{"compound": "CrIr2Rh", "space_group": "P4/mmm, #123", "system": "neutral Ir_Cr center, pure-element reservoirs, 32-atom supercell", "method": "r²SCAN+rVV10", "E_form [eV]": 0.98}
{"compound": "YAlGe", "space_group": "I4/mmm", "system": "neutral Al vacancy, 30-atom cell, from the pure elements", "method": "r²SCAN", "E_form [eV]": 0.25}
{"compound": "ordered In0.625Ga0.125Al0.25As", "space_group": "Pm, #6", "system": "neutral In_i center, pure-element reservoirs, 32-atom supercell", "method": "DFT-LDA", "remark": "doubtful: it includes the strain energy of another functional's geometry", "E_form [eV]": 1.64}
{"compound": "BiSbSc2Te6", "space_group": "Cm, #8", "system": "neutral V_Sc center (site 1 of 2), pure-element reservoirs, 30-atom supercell", "method": "r²SCAN+D3(BJ)-ATM", "E_form [eV]": 5.51}
{"compound": "ordered Sn0.5Ge1.5C", "space_group": "P3m1, #156", "system": "neutral V_C center (next to 1 Ge and 3 Sn), pure-element reservoirs, 24-atom supercell", "method": "r²SCAN+D3(BJ)", "remark": "doubtful: it includes the strain energy of another functional's geometry", "E_form [eV]": -0.36}
{"compound": "Ba3Ge2Si2", "space_group": "Immm, #71", "system": "neutral Ge_i center, pure-element reservoirs, 35-atom supercell", "method": "r²SCAN+SOC", "remark": "doubtful: it includes the strain energy of another functional's geometry", "E_form [eV]": 0.82}
{"compound": "ordered CdS0.5Se0.5", "space_group": "I41/amd, #141", "system": "neutral V_Se center, pure-element reservoirs, 32-atom supercell", "method": "PET-OMAD-S (machine-learned potential)", "E_form [eV]": 1.93}
{"compound": "Ag2Ga7Sr3", "space_group": "C2/m, #12", "system": "neutral V_Ag center, pure-element reservoirs, 36-atom supercell", "method": "GGA-PBEsol", "E_form [eV]": 0.64}
{"compound": "MnGeCl4", "space_group": "C2/m", "system": "neutral Mn vacancy, 36-atom cell, from the pure elements", "method": "r²SCAN", "remark": "doubtful: it includes the strain energy of another functional's geometry", "E_form [eV]": 3.53}
{"compound": "Au4Ca2Ga3Sn", "space_group": "P-4m2, #115", "system": "neutral Sn_Ga center (4-fold site), pure-element reservoirs, 30-atom supercell", "method": "AM05", "remark": "doubtful: it includes the strain energy of another functional's geometry", "E_form [eV]": 0.14}
{"compound": "AlIn2PSb2", "space_group": "P3m1, #156", "system": "neutral In_Al center (next to 4 Sb), pure-element reservoirs, 48-atom supercell", "method": "r²SCAN", "E_form [eV]": 0.15}
{"compound": "Mg4IrPdIn2", "space_group": "P-6m2", "system": "neutral Ir vacancy, 32-atom cell, from the pure elements", "method": "GGA-PBEsol", "E_form [eV]": 1.55}
{"compound": "Al5Co4V", "space_group": "P4/mmm, #123", "system": "neutral Al_Co center (site 1 of 2), pure-element reservoirs, 40-atom supercell", "method": "r²SCAN", "E_form [eV]": 1.70}
{"compound": "AlCuMg14", "space_group": "P-6m2, #187", "system": "neutral Cu_i center, pure-element reservoirs, 48-atom supercell", "method": "SG4", "remark": "doubtful: it includes the strain energy of another functional's geometry", "E_form [eV]": 0.29}
{"compound": "TiVO4", "space_group": "Pmc21", "system": "neutral Ti vacancy, 24-atom cell, from the pure elements", "method": "HSE", "remark": "doubtful: it includes the strain energy of another functional's geometry", "E_form [eV]": 11.76}
{"compound": "ordered Sr0.25Ca0.75Zn2", "space_group": "P3m1, #156", "system": "neutral V_Zn center (site 1 of 4), pure-element reservoirs, 36-atom supercell", "method": "GGA-PBEsol", "E_form [eV]": 1.58}